Q: What does HSE06 hybrid DFT give for B incorporated on the Ga sublattice neighboring a Ga monovacancy in GaAs (gallium monoarsenide) (charge 0, spin 3/2, about Cs symmetry, nucleus: As with 1 B at 2.16 Å and 3 Ga at 2.49 Å, 3.47 Å from the atom with the most spin) (remark: the ground state is unsure)?
A: The ⁷⁵As nuclear quadrupole coupling constant is 36.8 MHz, the asymmetry parameter of the electric-field-gradient (EFG) tensor is 0.26, the Voronoi atomic spin population ρ is 0.041 electrons, the s contribution to the site's PAW-sphere spin magnetisation is 0.004 electrons, the p contribution to the site's PAW-sphere spin magnetisation is 0.023 electrons and the d-orbital spin population in the atom's PAW sphere is 0.001 electrons.